Simulation summary

When vacancy-compensated Zn-doped wurtzite AlN (Zn on 12.5% of cation sites, vacancies on 4.17% of N sites) (fully relaxed, single Al42Zn6N46 SQS, single domain) is calculated with DFT-LDA (remark: not checked against measurements), the elastic constant C11 is 337 GPa, the elastic constant C12 is 130 GPa, the elastic constant C13 is 105 GPa, the elastic constant C33 is 323 GPa and the elastic constant C44 is 96 GPa. When magnesium- and titanium-codoped wurtzite AlN, with 8.33% and 8.33% of cation sites occupied, respectively ((0001) growth plane, 0% biaxial strain, one quasi-random Al40Mg4Ti4N48 simulation cell, free of domain walls) is calculated with DFT-LDA (remark: not checked against measurements), the elastic constant C11 is 358 GPa, the elastic constant C12 is 147 GPa, the elastic constant C13 is 122 GPa, the elastic constant C33 is 296 GPa and the elastic constant C44 is 106 GPa. We ran DFT-LDA on beryllium-doped wurtzite ZnO (8.33% of cation sites) ((0001) growth plane, -3% biaxial strain, one quasi-random Zn44Be4O48 simulation cell, free of domain walls) (remark: not checked against measurements) and found that its elastic constant C11 is 236 GPa, its elastic constant C12 is 150 GPa, its elastic constant C13 is 139 GPa, its elastic constant C33 is 314 GPa and its elastic constant C44 is 36 GPa. We ran HSE06 hybrid DFT on calcium- and tin-codoped wurtzite GaN, with 12.5% and 12.5% of cation sites occupied, respectively (fully relaxed, single Ga36Ca6Sn6N48 SQS, single domain) (remark: not checked against measurements) and found that its elastic constant C11 is 285 GPa, its elastic constant C12 is 121 GPa, its elastic constant C13 is 98 GPa, its elastic constant C33 is 284 GPa and its elastic constant C44 is 78 GPa. We ran r²SCAN+rVV10 on magnesium- and zirconium-codoped wurtzite GaN, with 8.33% and 8.33% of cation sites occupied, respectively ((0001) growth plane, 0% biaxial strain, one quasi-random Ga40Mg4Zr4N48 simulation cell, free of domain walls) (remark: not checked against measurements) and found that its elastic constant C11 is 320 GPa, its elastic constant C12 is 136 GPa, its elastic constant C13 is 107 GPa, its elastic constant C33 is 322 GPa and its elastic constant C44 is 85 GPa. When wurtzite Al0.75Sc0.25N with Ca on 2.08% of the cation sites and Hf on 2.08% of the cation sites (stress-free, one quasi-random Al34Sc12HfCaN48 cell, single domain) is calculated with DFT-LDA (remark: not checked against measurements), the elastic constant C11 is 312 GPa, the elastic constant C12 is 153 GPa, the elastic constant C13 is 136 GPa, the elastic constant C33 is 223 GPa and the elastic constant C44 is 98 GPa. When Mg- and Mo-codoped o-ZrO2 (Pca2₁), Mg at 3.12% and Mo at 3.12% of the cation sublattice (at zero stress, single quasirandom Zr30MgMoO64 supercell without domain walls, tensor axes: 1 long axis, 3 along P (P = 0 in fluorite)) is calculated with r²SCAN+rVV10 (remark: not checked against measurements), the elastic constant C11 is 335 GPa, the elastic constant C22 is 369 GPa, the elastic constant C33 is 362 GPa, the elastic constant C23 is 117 GPa, the elastic constant C13 is 93 GPa and the elastic constant C12 is 125 GPa. We ran DFT-LDA on calcium- and silicon-codoped wurtzite AlN, with 16.7% and 16.7% of cation sites occupied, respectively ((0001) growth plane, -3% biaxial strain, one quasi-random Al32Ca8Si8N48 simulation cell, free of domain walls) (remark: not checked against measurements) and found that its elastic constant C11 is 339 GPa, its elastic constant C12 is 159 GPa, its elastic constant C13 is 113 GPa, its elastic constant C33 is 350 GPa and its elastic constant C44 is 74 GPa. We ran r²SCAN+rVV10 on Ti-doped polar orthorhombic Hf0.5Zr0.5O2 (Pca2₁) with Ti on 6.25% of cation sites ((111) film, -2% biaxial strain, Hf15Zr15Ti2O64 SQS cell, single domain, axis 1 = long axis, axis 3 ∥ P (fluorite reference)) (remark: not checked against measurements) and found that its elastic constant C11 is 432 GPa, its elastic constant C22 is 413 GPa, its elastic constant C33 is 387 GPa, its elastic constant C23 is 135 GPa, its elastic constant C13 is 130 GPa and its elastic constant C12 is 177 GPa. We ran r²SCAN+rVV10 on Al-substituted polar orthorhombic HfO2 with Al on 12.5% of cation sites and 3.12% of the O sites vacant to compensate it ((001) film, -2% biaxial strain, Hf28Al4O62 SQS cell, single domain, axis 1 = long axis, axis 3 ∥ P (fluorite reference)) (remark: not checked against measurements; a more distorted form of the stress-free polar phase is lower) and found that its elastic constant C11 is 333 GPa, its elastic constant C22 is 383 GPa, its elastic constant C33 is 385 GPa, its elastic constant C23 is 128 GPa, its elastic constant C13 is 78 GPa and its elastic constant C12 is 148 GPa. We ran DFT (PBEsol) on wurtzite Ga0.75Sc0.25N with Lu on 8.33% of the cation sites (stress-free, one quasi-random Ga32Sc12Lu4N48 cell, single domain) (remark: not checked against measurements) and found that its elastic constant C11 is 265 GPa, its elastic constant C12 is 136 GPa, its elastic constant C13 is 118 GPa, its elastic constant C33 is 214 GPa and its elastic constant C44 is 72 GPa. We ran DFT (PBEsol) on lanthanum-doped wurtzite Al0.67Sc0.33N (16.7% of cation sites) ((0001) growth plane, +2% biaxial strain, one quasi-random Al24Sc16La8N48 simulation cell, free of domain walls) (remark: not checked against measurements) and found that its elastic constant C11 is 194 GPa, its elastic constant C12 is 117 GPa, its elastic constant C13 is 110 GPa, its elastic constant C33 is 159 GPa and its elastic constant C44 is 78 GPa. We ran r²SCAN+rVV10 on indium-doped wurtzite AlN (16.7% of cation sites) with dopants filling consecutive basal planes in turn (Al40In8N48 supercell, cell relaxed to zero stress, no domain walls) (remark: not checked against measurements) and found that its elastic constant C11 is 357 GPa, its elastic constant C12 is 130 GPa, its elastic constant C13 is 107 GPa, its elastic constant C33 is 370 GPa and its elastic constant C44 is 98 GPa. When ferroelectric Pca21-phase ZrO2 with uncompensated V_O (3.12% of O sites) (unstressed Zr32O62 supercell, single-domain, long axis labelled 1, positive 3 along the polarization relative to the fluorite parent phase) is calculated with r2SCAN meta-GGA (remark: not checked against measurements), the elastic constant C11 is 353 GPa, the elastic constant C22 is 371 GPa, the elastic constant C33 is 344 GPa, the elastic constant C23 is 118 GPa, the elastic constant C13 is 103 GPa and the elastic constant C12 is 139 GPa. We ran r2SCAN meta-GGA on scandium-doped wurtzite GaN (58.3% of cation sites) (fully relaxed, single Sc28Ga20N48 SQS, single domain) (remark: not checked against measurements) and found that its elastic constant C11 is 259 GPa, its elastic constant C12 is 154 GPa, its elastic constant C13 is 130 GPa, its elastic constant C33 is 112 GPa and its elastic constant C44 is 93 GPa. We ran DFT-LDA on gadolinium-doped wurtzite GaN (8.33% of cation sites) ((0001) growth plane, +1% biaxial strain, one quasi-random Ga44Gd4N48 simulation cell, free of domain walls) (remark: not checked against measurements) and found that its elastic constant C11 is 308 GPa, its elastic constant C12 is 125 GPa, its elastic constant C13 is 106 GPa, its elastic constant C33 is 322 GPa and its elastic constant C44 is 87 GPa. We ran DFT (PBEsol) on wurtzite GaN with Zn on 16.7% of the cation sites and Hf on 16.7% of the cation sites ((0001) film at 0% biaxial strain, one quasi-random Ga32Zn8Hf8N48 cell, single domain) (remark: not checked against measurements) and found that its elastic constant C11 is 283 GPa, its elastic constant C12 is 130 GPa, its elastic constant C13 is 112 GPa, its elastic constant C33 is 259 GPa and its elastic constant C44 is 73 GPa. When La-substituted polar orthorhombic ZrO2 with La on 12.5% of cation sites and 3.12% of the O sites vacant to compensate it (at zero stress, single quasirandom Zr28La4O62 supercell without domain walls, tensor axes: 1 long axis, 3 along P (P = 0 in fluorite)) is calculated with r²SCAN+rVV10 (remark: not checked against measurements; the polar phase is strongly distorted), the elastic constant C11 is 301 GPa, the elastic constant C22 is 373 GPa, the elastic constant C33 is 362 GPa, the elastic constant C23 is 136 GPa, the elastic constant C13 is 101 GPa and the elastic constant C12 is 123 GPa. When w-AlN with 12.5% Ge and 4.17% compensating vacancies on the cation sublattice (fully relaxed, single Al40Ge6N48 SQS, single domain) is calculated with DFT-LDA (remark: not checked against measurements), the elastic constant C11 is 361 GPa, the elastic constant C12 is 130 GPa, the elastic constant C13 is 102 GPa, the elastic constant C33 is 341 GPa and the elastic constant C44 is 105 GPa. We ran r²SCAN+rVV10 on polar orthorhombic (Pca21) Hf0.5Zr0.5O2 with Y on 18.8% of the cation sites and compensating vacancies on 4.69% of the O sites (stress-free, one quasi-random Hf13Zr13Y6O61 cell, single domain, axis 1 the long one and 3 along the polarization as counted from fluorite) (remark: not checked against measurements; the polar phase is strongly distorted; a more distorted form of the stress-free polar phase is lower) and found that its elastic constant C11 is 344 GPa, its elastic constant C22 is 381 GPa, its elastic constant C33 is 369 GPa, its elastic constant C23 is 127 GPa, its elastic constant C13 is 107 GPa and its elastic constant C12 is 137 GPa. When polar orthorhombic (Pca21) HfO2 with Gd on 3.12% of the cation sites and Ta on 3.12% of the cation sites (stress-free, one quasi-random Hf30GdTaO64 cell, single domain, axis 1 the long one and 3 along the polarization as counted from fluorite) is calculated with DFT (PBEsol) (remark: not checked against measurements), the elastic constant C11 is 382 GPa, the elastic constant C22 is 394 GPa, the elastic constant C33 is 381 GPa, the elastic constant C23 is 130 GPa, the elastic constant C13 is 116 GPa and the elastic constant C12 is 151 GPa. We ran r²SCAN+rVV10 on magnesium- and hafnium-codoped wurtzite AlN, with 16.7% and 16.7% of cation sites occupied, respectively (fully relaxed, single Al32Mg8Hf8N48 SQS, single domain) (remark: not checked against measurements) and found that its elastic constant C11 is 313 GPa, its elastic constant C12 is 140 GPa, its elastic constant C13 is 122 GPa, its elastic constant C33 is 232 GPa and its elastic constant C44 is 101 GPa. We ran r2SCAN meta-GGA on calcium-doped wurtzite ZnO (25% of cation sites) ((0001) growth plane, -1% biaxial strain, one quasi-random Zn36Ca12O48 simulation cell, free of domain walls) (remark: not checked against measurements) and found that its elastic constant C11 is 171 GPa, its elastic constant C12 is 113 GPa, its elastic constant C13 is 102 GPa, its elastic constant C33 is 149 GPa and its elastic constant C44 is 32 GPa. We ran DFT-LDA on magnesium- and zirconium-codoped wurtzite GaN, with 4.17% and 4.17% of cation sites occupied, respectively (fully relaxed, single Ga44Mg2Zr2N48 SQS, single domain) (remark: not checked against measurements) and found that its elastic constant C11 is 342 GPa, its elastic constant C12 is 138 GPa, its elastic constant C13 is 107 GPa, its elastic constant C33 is 365 GPa and its elastic constant C44 is 89 GPa.